Formula	Space group	Case	Method	Remark	Result
TiSi2	Cmcm	dissolved Ga, rich limits set by the pure elements or spontaneous vacancies, ignoring other compounds	r2SCAN	not checked against measurements	equilibrium activation energy of diffusion as an interstitial, from its most stable site (Ti-rich) 6.15 eV; equilibrium activation energy of diffusion as an interstitial, from its most stable site (Si-rich) 5.45 eV
tantalum nitride	P-6m2, #187	dissolved Fe, chemical potentials bounded by the elemental phases or spontaneous vacancy formation, competing compounds not considered	RPBE on r2SCAN geometries	not checked against measurements; this route is in doubt	equilibrium activation energy of diffusion as an interstitial, from its most stable site (Ta-rich) 7.85 eV; equilibrium activation energy of diffusion as an interstitial, from its most stable site (N-rich) 9.74 eV